DFT results

- Sn2Zn4SSe5 (space group Cm): PET-MAD-S 1.6 (machine-learned potential) lowest q = 0 optical phonon frequency ν_opt (minus sign if imaginary) 42.22 cm⁻¹
- SrCoAl2 (space group Cmcm): DFT-PBEsol lowest q = 0 optical phonon frequency ν_opt (minus sign if imaginary) 76.09 cm⁻¹
- CO2 (space group P42/mnm), external pressure of 2 GPa: HSE06+D3 lowest q = 0 optical phonon frequency ν_opt (minus sign if imaginary) 114.7 cm⁻¹
- Zr2PdAu3Al2 (space group P3m1): EAM (force field) lowest q = 0 optical phonon frequency ν_opt (minus sign if imaginary) 44.79 cm⁻¹
- TaWMo4CoIr (space group Pmm2): MACE-MPA-0 (machine-learned potential) lowest q = 0 optical phonon frequency ν_opt (minus sign if imaginary) 62.25 cm⁻¹
- Pd4Ag3Al (space group I4/mmm): DFT-HSE06 lowest q = 0 optical phonon frequency ν_opt (minus sign if imaginary) 88.70 cm⁻¹
- Zn3S2Se (space group P63mc), external pressure of 8 GPa: DFT-PBEsol lowest q = 0 optical phonon frequency ν_opt (minus sign if imaginary) 33.92 cm⁻¹, ⟨ε_∞⟩ 6.388, n_∞ (orientational average) 2.527
- Mg2Co3Ga (space group R-3m): DFT-HSE06 (remark: doubtful) lowest q = 0 optical phonon frequency ν_opt (minus sign if imaginary) 99.90 cm⁻¹
- Rh3CuZn4 (space group Cmcm): PET-OMat-S (machine-learned potential) lowest q = 0 optical phonon frequency ν_opt (minus sign if imaginary) 62.67 cm⁻¹
- RhCuAl2 (space group P4/mmm): PET-OMat-S (machine-learned potential) lowest q = 0 optical phonon frequency ν_opt (minus sign if imaginary) 126.2 cm⁻¹
- KLaTi2O6 (space group C2/m): SevenNet-l3i5+D3(BJ) (machine-learned potential) lowest q = 0 optical phonon frequency ν_opt (minus sign if imaginary) -28.09 cm⁻¹
- TaTi2 (space group Fd-3m): PET-OMat-S (machine-learned potential) lowest q = 0 optical phonon frequency ν_opt (minus sign if imaginary) -96.16 cm⁻¹
- Zr4HfC4 (space group I4/m): PET-OMAD-S (machine-learned potential) lowest q = 0 optical phonon frequency ν_opt (minus sign if imaginary) 124.9 cm⁻¹
- MnNi2Li (space group Fm-3m): DFT-r2SCAN lowest q = 0 optical phonon frequency ν_opt (minus sign if imaginary) 200.1 cm⁻¹
- BaCuSi2 (space group Cmcm): DFT-r2SCAN lowest q = 0 optical phonon frequency ν_opt (minus sign if imaginary) -97.53 cm⁻¹
- HfW2C2 (space group R-3m): MACE-MPA-0 (machine-learned potential) lowest q = 0 optical phonon frequency ν_opt (minus sign if imaginary) 70.92 cm⁻¹